the gas-phase dissociative ionization e⁻ + Mo(NtBu)2Me → Mo(NtBu)Me + NtBu⁺ (rearranged) + 2 e⁻ | PBE0-D3(BJ)//ωB97X-D3(BJ) (remark: not checked against measurements; the double hybrid and the other functionals disagree) | reaction threshold energy from thermochemistry at 0 K: 10.53 eV
gas-phase ion-pair formation e⁻ + GeF4(OMe2) → GeF4⁻ + Me2O⁺ + e⁻ | ωB97M-V//ωB97X-D3(BJ) (remark: not checked against measurements) | reaction threshold energy from thermochemistry at 0 K: 8.71 eV
gas-phase dissociative electron attachment e⁻ + Si(CH2Ph)F3 → Si(CH2Ph)F2⁻ + F | PBE0-D3(BJ)//ωB97X-D3(BJ) (remark: not checked against measurements) | reaction threshold energy from thermochemistry at 0 K: 4.91 eV
dissociative electron attachment to gas-phase CFI2 yielding CFI⁻ + I | CCSD(T)//ωB97X-D3(BJ) (remark: not checked against measurements) | reaction threshold energy from thermochemistry at 0 K: -0.19 eV
fragmentation of a free NbF molecule into atomic niobium and the F⁻ anion upon electron capture | B2GP-PLYP-D3(BJ)//ωB97X-D3(BJ) (remark: not checked against measurements) | reaction threshold energy from thermochemistry at 0 K: 2.54 eV
the gas-phase dissociative ionization e⁻ + C3H6 → CH3CHCH + H⁺ + 2 e⁻, parent molecule: propene | ωB97M-V//ωB97X-D3(BJ) | reaction threshold energy from thermochemistry at 0 K: 18.19 eV
gas-phase dissociative electron attachment e⁻ + SiMe3(OPh) → SiMe3 + OPh⁻ | B2GP-PLYP-D3(BJ)//ωB97X-D3(BJ) (remark: not checked against measurements) | reaction threshold energy from thermochemistry at 0 K: 2.11 eV
gas-phase dissociative electron attachment e⁻ + SiH(NMe2) → SiH + NMe2⁻ | PBE0-D3(BJ)//ωB97X-D3(BJ) (remark: not checked against measurements) | reaction threshold energy from thermochemistry at 0 K: 3.54 eV